Computed values

r2SCAN with semicore states gives an O atom (bonded to 1 In, 1 Ga and 2 Zn at 1.86 to 2.24 Å) in InGaZnO₄ quenched into the amorphous state at 3 K ps⁻¹ (non-defective cell, melt-quench realization 8) (remark: such values missed their lab check; a learned potential made the glass) a quadrupole coupling C_Q of ¹⁷O of 2.76 MHz.